Simulation summary

formula  symmetry  case  method  result  measured
zinc-blende GaN  -  -  PET-OMAD-S (machine-learned potential)  energy of formation -0.61 eV per atom  GaN (P63mc): formation enthalpy -160 kJ/mol
C2 O6 Sn1  C2  -  MACE-MPA-0 (machine-learned potential)  bulk modulus 83 GPa  -
N3 Nb1 V2  P-3m1  -  PBEsol  density of states within about 0.2 eV of the Fermi level 0.720 states/eV per atom  -
O6 Sn1 Sr2 Ti1  I4/m  -  MACE-MPA-0 (machine-learned potential)  energy of formation -2.83 eV per atom  -
ordered Mg0.25Zn0.75O  P3m1  +2.4% (0001) biaxial strain, out-of-plane dimension fixed  rigid-ion Morse (force field)  energy relative to the unstrained cell 13.13 meV/atom; mean in-plane stress, positive in tension 7.048 GPa  -
As2 Ga3 N1  Imm2  -  PET-MAD-S 1.6 (machine-learned potential)  bulk modulus 87 GPa  -
Hg1 Pb1 Pt10 Si2  Pmmm  biaxial ε∥ = -0.5%, (100) plane  PET-OMat-S (machine-learned potential)  volume 16.6 Å³ per atom  -
Sn3GeSe4  Pm  -0.5% biaxial strain in the (001) plane  r2SCAN+rVV10  mean electron mass 0.26 electron masses  -